Simulation summary

[r2SCAN+U+rVV10] triclinic RbTl2MnI6 (space group #1): DOS at E_F = 0.17 per eV per atom
[DFT-r2SCAN] Zr3Rh7Si4 (space group C2/m): DOS at E_F = 0.47 per eV per atom
[DFT-r2SCAN] hexagonal Hf2NiAs2 (space group #194): DOS at E_F = 0.13 per eV per atom
[r2SCAN+rVV10] orthorhombic BaBi3 (space group #63): DOS at E_F = 0.53 per eV per atom
[DFT-r2SCAN] Cu2AuInS4 (space group I-42m): DOS at E_F = 0.71 per eV per atom
[r2SCAN+rVV10] monoclinic FeAgSb6 (space group #12): DOS at E_F = 0.32 per eV per atom
[DFT-r2SCAN] monoclinic La4RuAg2 (space group #12): DOS at E_F = 0.85 per eV per atom
[DFT-r2SCAN] orthorhombic La2NiIr2 (space group #71): DOS at E_F = 0.43 per eV per atom
[DFT-r2SCAN] Fe7PtN2 (space group Fm-3m): DOS at E_F = 0.38 per eV per atom
[DFT-r2SCAN] tetragonal Mg3ZrIn4 (space group #139): DOS at E_F = 0.42 per eV per atom
[r2SCAN+U] monoclinic Li2V6O15 (space group #12): DOS at E_F = 0.12 per eV per atom
[DFT-r2SCAN] rhombohedral Y2Zn12Al5 (space group #166): DOS at E_F = 0.33 per eV per atom
[r2SCAN+rVV10] Tl4Br3F2 (space group C2/m): DOS at E_F = 0.42 per eV per atom
[DFT-r2SCAN] tetragonal CeCoGe3 (space group #107): DOS at E_F = 0.43 per eV per atom
[DFT-r2SCAN] monoclinic Mg3In5 (space group #8): DOS at E_F = 0.38 per eV per atom
[DFT-r2SCAN] hexagonal Zr3Pd3Al2 (space group #193): DOS at E_F = 0.69 per eV per atom
[r2SCAN+rVV10] orthorhombic TlRhUSe3 (space group #63): DOS at E_F = 0.35 per eV per atom
[DFT-r2SCAN] Mg5Pt4Ge (space group P4/mmm): DOS at E_F = 0.30 per eV per atom
[DFT-r2SCAN] monoclinic Ca5Ag12Zn2 (space group #12): DOS at E_F = 0.38 per eV per atom
[DFT-r2SCAN] monoclinic Ba6RhPdAg2 (space group #14): DOS at E_F = 0.73 per eV per atom
[DFT-r2SCAN] tetragonal V2CoNiIr2Al2 (space group #115): DOS at E_F = 0.52 per eV per atom
[DFT-r2SCAN] hexagonal V3Ni12Al (space group #187): DOS at E_F = 0.52 per eV per atom
[r2SCAN+U] Ca2MnAlO5 (space group Ima2): DOS at E_F = 0.063 per eV per atom
[DFT-r2SCAN] CsCl-type VMn: DOS at E_F = 0.62 per eV per atom
[DFT-r2SCAN] orthorhombic Ni14CuSn (space group #38): DOS at E_F = 1.12 per eV per atom
[DFT-r2SCAN] tetragonal Pd12AlSn3 (space group #123): DOS at E_F = 0.53 per eV per atom
[DFT-r2SCAN] La8Zn2Ga (space group C2/m): DOS at E_F = 0.93 per eV per atom
[DFT-r2SCAN] orthorhombic La3RhGa2 (space group #62): DOS at E_F = 0.79 per eV per atom
[r2SCAN+U+rVV10] monoclinic MoOI2 (space group #12): DOS at E_F = 0.12 per eV per atom
[DFT-r2SCAN] Ba2MgZn (space group P4/mmm): DOS at E_F = 0.74 per eV per atom
[DFT-r2SCAN] TiPd2Au2 (space group P21/m): DOS at E_F = 0.59 per eV per atom
[DFT-r2SCAN] orthorhombic SrCu5P2 (space group #71): DOS at E_F = 0.29 per eV per atom